Calculated properties

According to r2SCAN, bismuth niobate (Cmc2_1) (remark: doubtful) has an electron effective mass m* of 1.03 m_0.
At the rVV10 level, Al3P2As (Imm2) (remark: doubtful) shows an electron effective mass m* of 0.33 m_0.
According to r2SCAN, MgTl2ZnF6 (Fm-3m) has an electron effective mass m* of 0.47 m_0.
According to EV93, LuZrTaO6 (P42nm) has an electron effective mass m* of 1.76 m_0.
According to TASK, LiZrRuBi (F-43m) has an electron effective mass m* of 0.29 m_0.
According to HSE06, ScPdAs (F-43m) has an electron effective mass m* of 0.53 m_0.
According to HSE06, KTlH2Br4 (I422) (remark: doubtful) has an electron effective mass m* of 0.46 m_0.
At the r2SCAN+D3(BJ) level, Ga3Al3TeSe2S3 (P31m) shows an electron effective mass m* of 0.53 m_0.
At the PBEsol level, Mg2Zn3S2Te3 (R3m) shows an electron effective mass m* of 0.17 m_0.
According to optB88-vdW, Cs2LiIrCl6 (Fm-3m) has an electron effective mass m* of 0.78 m_0.
At the LDA level, B2Al4P3As3 (P3m1) (remark: doubtful) shows an electron effective mass m* of 0.34 m_0.
According to r2SCAN, NaLiGa2Te4 (I-4) (remark: doubtful) has an electron effective mass m* of 0.62 m_0.
At the MS-B86bl level, BaGe2Te3 (P-3m1) shows an electron effective mass m* of 0.18 m_0.
According to rVV10, W4SeS3Te4 (Cm) (remark: doubtful) has an electron effective mass m* of 0.58 m_0.
According to mBEEF, SrHgC2O6 (R-3) has an electron effective mass m* of 0.95 m_0.
According to r2SCAN+D3(BJ), In4SeS5 (Cm) (remark: doubtful) has an electron effective mass m* of 0.42 m_0.
According to MS-B86bl, LiKSTe4 (I-4) has an electron effective mass m* of 0.76 m_0.
At the MGGAC level, Hf3Zr2S6Se4 (P3m1) shows an electron effective mass m* of 0.86 m_0.
According to HISS, SrInGeH (P3m1) has an electron effective mass m* of 0.25 m_0.
At the PBEsol level, TiGe3C4 (R3m) shows an electron effective mass m* of 0.70 m_0.
At the r2SCAN level, KLi2Ag2NBr2 (R-3m) shows an electron effective mass m* of 0.30 m_0.
According to r2SCAN, AgBiOSe (P4/nmm) has an electron effective mass m* of 0.19 m_0.
At the PBEsol+SOC level, Cu2NiSiO4 (P2/m) shows an electron effective mass m* of 1.70 m_0.
According to LDA, InGaS2 (Pmn2_1) has an electron effective mass m* of 0.44 m_0.